Simulation summary

PtTe2 (P-3m1), at 600 K by r2SCAN+rVV10 → cubic forces at classical thermal displacements percent of harmonic 25, four phonon percent of heat carrying phonons scattering 12, tunnelling percent of conductivity 1
Na2Cu2ZrS4 (C2/m) by DFT (r2SCAN) → rms displacement along one axis at 0 K (Na) 0.077 Å, rms displacement along one axis at 0 K (Cu) 0.052 Å, rms displacement along one axis at 0 K (Zr) 0.040 Å, rms displacement along one axis at 0 K (S) 0.051 Å
YIn3S6 (P21/m) by DFT (r2SCAN) → static dielectric constant 20.1
CaCr2O4 (Pnma), at 600 K by r2SCAN+U → frequency below which heat is carried in 100 nm grains (50%) 144 cm-1, frequency below which heat is carried in 100 nm grains (90%) 291 cm-1
BaPdO2 (Cmcm), T/K = 600 by DFT (r2SCAN) → median speed (heat carriers along the best direction) 2.6 km/s, median lifetime (heat carriers along the best direction) 1.7 ps
NdEr3S6 (P2_1/m) by DFT (r2SCAN) → electronic permittivity 6.35, ionic permittivity 9.13, refractive index 2.52, birefringence 0.041, reflectance below the gap 0.187, electronic polarisability 35.4 Å³ per formula unit
Mn3PdO8 (R-3m), T/K = 600 by r2SCAN+U+rVV10 → lattice thermal conductivity within one 100 nm grain (a) 32 W/(m K), lattice thermal conductivity within one 100 nm grain (b) 32 W/(m K), lattice thermal conductivity within one 100 nm grain (c) 1.6 W/(m K)
NaHF2 (R-3m) by DFT (r2SCAN) → calculated band gap 7.81 eV
CdSeO4·H2O (P2_1/c), free carriers (electrons) by r2SCAN + SOC → highest power factor over relaxation time (300 K) 2.7 ×10¹⁰ W/(m K² s), highest power factor over relaxation time (600 K) 7.6 ×10¹⁰ W/(m K² s), highest power factor over relaxation time (900 K) 14 ×10¹⁰ W/(m K² s)
marcasite-type RuAs2 (Pnnm) by r2SCAN + SOC (remark: The undoped crystal's own electrons and holes change the coefficient by 10 μV/K or more up to 10¹⁸ per cm³ at 600 K and up to 10²⁰ at 900 K, and the second set's often at heavier doping and lower temperature too. Those values hang on the gap, and on giving electrons and holes the same relaxation time. r2SCAN usually makes a gap too narrow. HSE06 gives these bands a gap of 0.97 eV) → undoped Seebeck coefficient with scattering by density of states (300 K) 422 μV/K, undoped Seebeck coefficient with scattering by density of states (600 K) -81 μV/K, undoped Seebeck coefficient with scattering by density of states (900 K) -169 μV/K
double perovskite Gd2ZnTiO6 by DFT (r2SCAN) → magnetic moment 0.00 μB/atom
SrPS4 (P-1), p-type carriers by HSE06 + SOC → Seebeck coefficient at 300 K (doping 1e+18 per cm³) 485 μV/K, Seebeck coefficient at 300 K (doping 1e+19 per cm³) 291 μV/K, Seebeck coefficient at 300 K (doping 1e+20 per cm³) 125 μV/K, Seebeck coefficient at 300 K (doping 1e+21 per cm³) 34 μV/K
HfZr2Ni4Bi2Sb2 (I-42m) by DFT (r2SCAN) → rms displacement along one axis at 298 K (Hf) 0.065 Å, rms displacement along one axis at 298 K (Zr) 0.066 Å, rms displacement along one axis at 298 K (Ni) 0.073 Å, rms displacement along one axis at 298 K (Bi) 0.070 Å, rms displacement along one axis at 298 K (Sb) 0.072 Å
rubidium hydroxide (RbOH) (Cmc2_1) by DFT (r2SCAN) → spontaneous polarisation 13.7 μC/cm², switching barrier upper bound 18.0 meV/atom, polar well depth upper bound 18.0 meV/atom, ideal switching field upper bound 23.4 MV/cm, non-polar reference's energy above the crystal 18.0 meV/atom
Sr5CaSe6 (C2/m), p-type carriers by r2SCAN + SOC → Seebeck coefficient at 300 K (doping 1e+18 per cm³) 502 μV/K, Seebeck coefficient at 300 K (doping 1e+19 per cm³) 306 μV/K, Seebeck coefficient at 300 K (doping 1e+20 per cm³) 132 μV/K, Seebeck coefficient at 300 K (doping 1e+21 per cm³) 39 μV/K
ScH3 (Fm-3m), electrons by r2SCAN + SOC (remark: The undoped crystal's own electrons and holes change the coefficient by 10 μV/K or more up to 10²¹ per cm³ at 300 K, up to 10²¹ at 600 K and up to 10²¹ at 900 K, and the second set's often at heavier doping and lower temperature too. Those values hang on the overlap, and on giving electrons and holes the same relaxation time. r2SCAN can close a real gap. HSE06 gives these bands no gap) → Seebeck coefficient at 300 K (doping 1e+18 per cm³) -7 μV/K, Seebeck coefficient at 300 K (doping 1e+19 per cm³) -7 μV/K, Seebeck coefficient at 300 K (doping 1e+20 per cm³) -8 μV/K, Seebeck coefficient at 300 K (doping 1e+21 per cm³) -10 μV/K